Q: What does DFT (r2SCAN) give for rhombohedral Ba2 O9 Sr1 W2 (R-3m)?
A: The lowest optical phonon at the zone centre (negative if imaginary) is -26.79 cm⁻¹, the mean electronic relative permittivity is 4.452, the long-wavelength refractive index (mean over directions) is 2.110 and the birefringence (extraordinary less ordinary index) is -0.127.

Task: estimate the rVV10 result for monoclinic Cl2 Nb1 Te2 (C2/m).
Answer: lowest optical phonon at the zone centre (negative if imaginary) 64.01 cm⁻¹

Q: What does PET-MAD-S 1.6 (machine-learned potential) give for trigonal Br6 Cs1 Hg1 In1 (P312)?
A: The lowest optical phonon at the zone centre (negative if imaginary) is 25.66 cm⁻¹.

Q: What does DFT (PBEsol) give for trigonal calcium nitride (P-3m1) (-2.4% biaxial strain in the (10-10) plane)?
A: The lowest optical phonon at the zone centre (negative if imaginary) is 114.2 cm⁻¹.

Q: What does HISS give for trigonal C1 N1 Si2 Zr4 (P-3m1)?
A: The lowest optical phonon at the zone centre (negative if imaginary) is 91.10 cm⁻¹.

Task: estimate the HISS result for La2AlSi2 (Immm).
Answer: lowest optical phonon at the zone centre (negative if imaginary) 119.7 cm⁻¹

Task: estimate the hybrid DFT (HSE06) result for orthorhombic Au1 Ca2 In4 Ni1 (Amm2).
Answer: lowest optical phonon at the zone centre (negative if imaginary) 69.21 cm⁻¹

Task: estimate the hybrid DFT (HSE06) result for cubic Al1 Cr1 Ni1 Ti1 (F-43m) (+2.4% uniaxial strain along [001], other dimensions held).
Answer: lowest optical phonon at the zone centre (negative if imaginary) 133.5 cm⁻¹

Task: estimate the SevenNet-l3i5 (machine-learned potential) result for ScAlRh2 (Fm-3m) (on the lattice of ScZrRh2).
Answer: lowest optical phonon at the zone centre (negative if imaginary) 96.90 cm⁻¹

Q: What does hybrid DFT (HSE06) give for cubic Br1 Na1 O6 Ra2 (Fm-3m) (-0.5% biaxial strain in the (001) plane)?
A: The lowest optical phonon at the zone centre (negative if imaginary) is 90.80 cm⁻¹.

Q: What does DFT (PBEsol) give for tetragonal Al1 Ca1 In5 (P4/mmm)?
A: The lowest optical phonon at the zone centre (negative if imaginary) is 48.84 cm⁻¹, the resistivity from phonons at 300 K (in the basal plane) is 15.14 μΩ cm, the resistivity from phonons at 300 K (along c) is 14.94 μΩ cm, the electron-phonon coupling constant λ is 0.592 and the electrons' mean free path at 300 K is 8.589 nm.

Task: estimate the DFT (PBEsol) result for NaSrInF6 (P312) (on the lattice of NaSrGaF6).
Answer: lowest optical phonon at the zone centre (negative if imaginary) 20.16 cm⁻¹

Q: What does r2SCAN+D4 give for hexagonal Al1 Au1 S2 (P6_3/mmc)?
A: The lowest optical phonon at the zone centre (negative if imaginary) is 33.09 cm⁻¹, the mean electronic relative permittivity is 7.100, the long-wavelength refractive index (mean over directions) is 2.664 and the birefringence (extraordinary less ordinary index) is 0.354.

Q: What does PET-MAD-S 1.6 (machine-learned potential) give for alpha′-Ag3In (+3.6% shear strain between [110] and [001])?
A: The lowest optical phonon at the zone centre (negative if imaginary) is 90.44 cm⁻¹.

Q: What does hybrid DFT (HSE06) give for tetragonal As1 B1 Si2 (I-42d) (+1.5% biaxial strain in the (001) plane)?
A: The lowest optical phonon at the zone centre (negative if imaginary) is 158.0 cm⁻¹.

Task: estimate the HISS+SOC result for PoO2 (Fm-3m) (+1% biaxial strain in the (001) plane).
Answer: lowest optical phonon at the zone centre (negative if imaginary) -164.9 cm⁻¹

Task: estimate the EAM (force field) result for NiAu8 (I4/mmm).
Answer: lowest optical phonon at the zone centre (negative if imaginary) 60.56 cm⁻¹

Q: What does DFT (LDA) give for tetragonal Al1 In1 P2 (I-42d) (+1.5% biaxial strain in the (001) plane)?
A: The lowest optical phonon at the zone centre (negative if imaginary) is 82.44 cm⁻¹.

Task: estimate the PET-OMAD-S (machine-learned potential) result for rhombohedral F6 Ni1 Sr1 (R-3m) (at 16 GPa).
Answer: lowest optical phonon at the zone centre (negative if imaginary) -109.2 cm⁻¹

Q: What does DFT (r2SCAN) give for tetragonal Ga1 Pt1 Rh2 (P4/mmm) (on the lattice of Rh2PtSn)?
A: The lowest optical phonon at the zone centre (negative if imaginary) is 79.30 cm⁻¹.

Q: What does DFT (PBEsol) give for rhombohedral Cd1 O6 Pb1 Sb2 (R3)?
A: The lowest optical phonon at the zone centre (negative if imaginary) is 71.05 cm⁻¹, the mean electronic relative permittivity is 5.942 and the long-wavelength refractive index (mean over directions) is 2.438.

Task: estimate the DFT (PBEsol) result for Sr2Au2ZnSi5 (Amm2) (-1% uniaxial strain along [100]).
Answer: lowest optical phonon at the zone centre (negative if imaginary) 67.94 cm⁻¹

Task: estimate the DFT (r2SCAN) result for ZrNbN2 (P4/mmm) (+3.38% shear strain between [110] and [001]).
Answer: lowest optical phonon at the zone centre (negative if imaginary) 133.2 cm⁻¹

Task: estimate the MACE-MPA-0 (machine-learned potential) result for cubic Ir1 Mg1 Sc1 Sn1 (F-43m).
Answer: lowest optical phonon at the zone centre (negative if imaginary) 88.23 cm⁻¹